Calculations on an O atom (bonded to 3 In and 1 Zn; 3.38 Å from the defect) at an O vacancy (charge 0; the missing O was bonded to 2 Ga and 1 Zn; nearest metals Ga at 1.5 Å, Ga at 1.6 Å, Zn at 1.9 Å, Zn at 3.1 Å and Ga at 3.7 Å) in amorphous InGaZnO4 of low density (5.24 g/cm³) with HSE06 on r2SCAN geometries (remark: such values missed their lab check; a learned potential made the glass; the sign means little, as η is near 1) yield an electric quadrupole coupling constant C_Q of the O-17 nucleus of 2.74 MHz.